First-principles data

At the r2SCAN+rVV10 level, the reaction [C4H10O3P]H* + Hf(NMe2)4 → [C4H10O3P]Hf(NMe2)3* + HNMe2 (Hf(NMe2)4 = tetrakis(dimethylamido)hafnium) at a full inhibitor layer of butylphosphonic acid (bound by BuPO3H2 + OH* → PC4H10O3* + H2O; 4.5 per nm²) on m-ZrO2(-111) hydroxylated with 4.5 bridging OH nm⁻² (in-plane cell area 1.33 nm²) (remark: an unconfirmed saddle; the reference layer relaxed to a lower form) shows a QTAIM charge of the reacting O atom at the transition state of -1.54 e, a QTAIM charge of the reacting H atom at the transition state of 0.50 e, a QTAIM charge of the reacting Hf atom at the transition state of 2.40 e and a QTAIM charge of the reacting N atom at the transition state of -1.23 e.

According to scalar-relativistic MP2, a neutral Cd atom interacting with a neutral In atom in vacuum (zero of energy at infinitely separated atoms, lowest electronic state obtained) (remark: not checked against measurements) has an interaction potential at an internuclear distance of 0.9 Å of 418.0 eV, an interaction potential at an internuclear distance of 1 Å of 271.9 eV, an interaction potential at an internuclear distance of 1.2 Å of 116.7 eV, an interaction potential at an internuclear distance of 1.3 Å of 75.37 eV, an interaction potential at an internuclear distance of 1.4 Å of 48.93 eV and an interaction potential at an internuclear distance of 1.5 Å of 32.05 eV.

According to RPBE, the W grain boundary (bcc, Σ17, symmetric tilt, plane (334), axis [1-10]) (remark: the same calculation in r2SCAN missed its lab check) has a grain boundary energy of 2.322 J m⁻².

According to HSE06 on r2SCAN+rVV10 geometries, antipolar orthorhombic (Pbca) ZrO2 with Ba on 3.12% of the cation sites and compensating vacancies on 1.56% of the O sites (clamped to the polar phase's (001) plane at +1% biaxial strain, in its own lowest orientation, one quasi-random Zr31BaO63 cell) (remark: not checked against measurements) has a calculated band gap (counting any defect levels) of 5.32 eV.

According to rev-vdW-DF2, PF/Ru(0001) has a sum of net atomic Bader charges over the adsorbate of -0.13 e, a work function change upon adsorption at one adsorbate per 1.02 nm² of 0.16 eV and an ω_max of the adsorbate (harmonic) of 798 cm⁻¹.

According to ωB97M-V//r2SCAN+rVV10 with a CCSD(T) cluster correction, the etch step (*Si)GeF3 + HF(g) + H2O(g) → *SiH + GeF4(g) + H2O(g) (HF breaking the last Ge-Si back bond, with H2O as the proton's relay) on Si(111):H with one H per top Si (1.15 nm² slab cell) (remark: r2SCAN+rVV10 missed its lab check on barriers) has a forward activation barrier starting from the adsorbed reactant of 2.35 eV, an apparent activation barrier relative to the separated reactants of 1.49 eV and a reverse activation energy from the adsorbed products of 1.78 eV.

According to hybrid DFT (HSE06), interstitial F in amorphous In-Ga-O with an In/Ga atomic ratio of 1/1 (site where it relaxes to a fluoride ion in the -1 charge state, d(F–In) = 2.17, 2.18, 2.24 Å, EF = EC, μ_F = ½E(F2)) (remark: a learned potential made the glass; not checked against measurements; one site in one model) has an E_f (q = -1) of -2.94 eV.

According to r2SCAN+rVV10, the reaction Si-O + H2O → Si-OH + H-O of one molecule with one Si-O bond in amorphous SiO2 with one OH group to six Si (modelled as Si36O75H6) (at one 1.61 Å bond picked as typical, with the attacked Si bonded to 4 O, and the leaving O to 2 Si at an angle of 171° to the bond, with the molecule beside it, before it reacts) (remark: the glass is a bond-switching model) has a q_Bader(attacked Si) of 3.28 e, a Bader charge on the leaving O atom of -1.64 e, an AIM charge on the oxygen atom from the reactant molecule of -1.26 e and an atoms-in-molecules (AIM) net charge of the transferred hydrogen of 0.63 e.

According to r2SCAN+rVV10, AlMe3 adsorbed on fluorinated monoclinic HfO2(001), with 7.6 bridging F per nm² (molecularly adsorbed at 0.95 per nm²) (remark: not checked against measurements; one of several forms of this termination; the surface is metastable, as it has a lower form) has an adsorption energy referenced to ½ (AlMe3)2 of -1.21 eV.

According to DFT (PBEsol), a TiN-electrode MIM stack, TiN(001)/a-Ta2O5/TiN(001) (at interface 1) (remark: one small model of the interface; the same calculation in HSE06 failed its lab check on electron barriers) has a barrier for holes between the metal Fermi level and the oxide valence band edge of 2.92 eV.

At the rev-vdW-DF2//PBE0-D3(BJ) level, the gas-phase reaction cyclo[C(CH3)(SiCl3)CHCHCHCH] → cyclo[C(SiCl3)CHCHCHCH] + CH3 (remark: not checked against measurements) shows a molar enthalpy of reaction at 298 K of 294.9 kJ/mol.

At the RPBE level, a single copper adatom on the (110) surface of molybdenum with half a monolayer of oxygen ordered (2×1) in threefold hollow sites (before reaction with the surface) (remark: the same calculation in r2SCAN+rVV10 missed its lab check) shows an adatom binding energy Eb, free-atom reference (positive = bound) of 2.15 eV.

At the r2SCAN on PBEsol geometries level, atomic site-swapping disorder in AlMo3 (Pm-3n, no. 223) (long-range order parameter S = 0.89, with 1 fully ordered and 0 fully disordered) shows an approximate Al share of the projected DOS at the Fermi level of 1 % and an approximate Mo share of the projected DOS at the Fermi level of 99 %.

According to DFT-LDA, layered hexagonal (held flat) Al0.75Sc0.25N with La on 16.7% of the cation sites (clamped to the wurtzite phase's (0001) plane at 0% biaxial strain, one quasi-random Al28Sc12La8N48 cell) (remark: not checked against measurements) has an energy relative to the wz film of 275.1 meV per formula unit.

According to r2SCAN ΔSCF, a Ga atom (with a share of the trapped electrons; neighbours O at 1.90, 1.90 and 1.91 Å; nearest metal Zn at 2.49 Å; 1.42 Å from the defect) at an O vacancy (charge 0; the missing O was bonded to 2 Ga and 2 Zn; nearest metals Ga at 1.4 Å, Zn at 1.6 Å, Zn at 2.3 Å, Ga at 2.4 Å and Zn at 3.5 Å) in am-InGaZnO4 (remark: not checked against measurements; a learned potential made the glass) has a Ga 2p core-level shift (CLS) from the mean Ga binding energy in the pristine film of -0.36 eV.

At the LAK on r2SCAN geometries level, Si:B (Fd-3m, [B] = 3.9×10²⁰ cm⁻³, 0.781% of Si sites) (periodic dopants in the neutral charge state, lattice vectors of the r2SCAN-relaxed undoped host, spin-orbit effects omitted) (remark: the same calculation in HSE06 missed its lab check) shows an optical effective mass of the undoped host at the same hole concentration in the rigid-band approximation of 0.360 m0 and an unscreened plasma frequency ħω_p (rigid-band model of the undoped host, same hole density) of 1.22 eV.